Computed values

compound & space group & case & functional & remark & result & measured \\
\hline
PtAg2H2 & Immm & uniaxial [010] strain of +1.5% & GGA-PBEsol & - & calculated band gap 0.0 eV & - \\
GaS & - & sheet, +0.8% uniaxial strain along a shortest lattice vector & GGA-PBEsol & - & mean distance to the nearest neighbour 2.330 Å; height between the outermost atoms 4.596 Å; shortest distance from Ga to its first shell of neighbours 2.330 Å; longest distance from Ga to its first shell of neighbours 2.433 Å; transverse strain in the plane -0.215 % & - \\
Sn2SSe & P4/mmm & +0.8% uniaxial strain along [100] & WC & - & energy relative to the unstrained cell 0.334 meV/atom; uniaxial stress, positive in tension 0.471 GPa & - \\
K2TlIn & F-43m & -2.4% uniaxial strain along [110], other dimensions held & GGA-PBE & - & density of states within about 0.2 eV of the Fermi level 0.241 states/eV per atom; mean Fermi velocity 5.525 10⁵ m/s; energy relative to the unstrained cell 1.534 meV/atom; uniaxial stress, positive in tension -0.588 GPa & - \\
Li2TiO3 & Immm & - & GGA-PBEsol & - & lattice constant a 2.907 Å; lattice constant b 3.946 Å; lattice constant c 8.883 Å; density 3.577 g/cm³; mean distance to the nearest neighbour 1.972 Å; shortest distance from O to its first shell of neighbours 1.965 Å & Li2TiO3 (C2/c): density 3.46 g/cm³ \\
Sb3Ga3P2As4 & Cm & - & GGA-PBEsol & - & volume 23 Å³ per atom & - \\
Ni3Pd & Pm-3m & lattice fixed to that of PdPt3 & GGA-PBEsol & - & density of states within about 0.2 eV of the Fermi level 2.153 states/eV per atom; spin polarisation near the Fermi level -84.31 %; shear modulus (Hill average) 35.44 GPa; Young's modulus (Hill average) 82.17 GPa; elastic constant C11 76.21 GPa; elastic constant C12 22.15 GPa & - \\
InGa2SbBi2 & P3m1 & under biaxial strain of -0.75% in the (0001) plane & r²SCAN & - & density of states within about 0.2 eV of the Fermi level 0.038 states/eV per atom; energy relative to the unstrained cell 1.127 meV/atom; mean in-plane stress, positive in tension -0.692 GPa & - \\
GeGa2Te4 & I-4m2 & - & GGA-PBEsol & - & density of states within about 0.2 eV of the Fermi level 0.540 states/eV per atom & - \\
PdNiSi2 & Pmc21 & - & GGA-PBEsol & - & lattice constant a 3.370 Å; lattice constant b 5.846 Å; lattice constant c 5.349 Å; density 6.974 g/cm³; mean distance to the nearest neighbour 2.326 Å; shortest distance from Ni to its first shell of neighbours 2.303 Å & - \\
HfZrC2 & R-3m & -2% biaxial strain in the (0001) plane & GGA-PBEsol & - & volume 12 Å³ per atom & - \\
Ge2SiN4 & P21/m & under biaxial strain of +3% in the (001) plane, other dimensions fixed & MACE-MPA-0 (machine-learned potential) & - & energy relative to the unstrained cell 27.34 meV/atom; mean in-plane stress, positive in tension 11.19 GPa & - \\
GeBiInS4 & I-4m2 & - & PET-OMat-S (machine-learned potential) & - & volume 23 Å³ per atom & - \\
MgZn5O6 & R3 & +2% biaxial strain in the (0001) plane & GGA-PBE & - & hole mass (harmonic mean over directions) 0.609 m_e & - \\
Sr2AlTaO6 & P4/mmm & - & GGA-PBE & doubtful & hole mass (harmonic mean over directions) 1.264 m_e & - \\
Sn3CGe2 & P3m1 & - & DFT-LDA & - & density of states within about 0.2 eV of the Fermi level 0.116 states/eV per atom & - \\